Within r²SCAN, Mg$_2$Zr$_4$VN$_8$ (I4/mmm, no. 139) is found to have a mass density of 5.44 g/cm3, an energy relative to the most stable decomposition products of 86 meV atom⁻¹, a cohesion energy of 6.13 eV per atom and a density of states at the Fermi level of 0.15 per eV per atom.

Within r²SCAN+U, zirconium molybdate phosphate (Zr$_2$MoO$_4$(PO$_4$)$_2$) (Pbcn, no. 60) is found to have a mass density of 3.29 g/cm3.

Sr3Co2O6 (C2/c) was studied in r²SCAN+U, where its mass density equals 5.28 g/cm3 and its energy relative to the most stable decomposition products equals 10 meV atom⁻¹.

CrVMoO$_7$ (P$\bar{1}$, no. 2) was studied in r²SCAN, where its mass density equals 3.72 g/cm3 and its cohesion energy equals 5.70 eV per atom.

Within r²SCAN, Mg$_2$CdBi$_2$ (P3m1, no. 156) is found to have a mass density of 6.81 g/cm3, an energy relative to the most stable decomposition products of 18 meV atom⁻¹, a cohesion energy of 2.01 eV per atom and a density of states at the Fermi level of 0.10 per eV per atom.

Within r²SCAN, cesium nitrite (CsNO$_2$) (P3$_1$21, no. 152) is found to have a mass density of 3.70 g/cm3 and an energy relative to the most stable decomposition products of -1 meV atom⁻¹. When CsNO2 (cubic, Pm-3m) is measured, the density is 3.5 g/cm³.

Within r²SCAN, LiLuSn (F$\bar{4}$3m, no. 216) is found to have a mass density of 6.12 g/cm3, an energy relative to the most stable decomposition products of 193 meV atom⁻¹ and a cohesion energy of 3.53 eV per atom.

Zn$_2$CoSe$_3$·8H$_2$O (P2$_1$, no. 4) was studied in r²SCAN+rVV10, where its mass density equals 2.93 g/cm3, its energy relative to the most stable decomposition products equals 27 meV atom⁻¹ and its cohesion energy equals 3.51 eV per atom.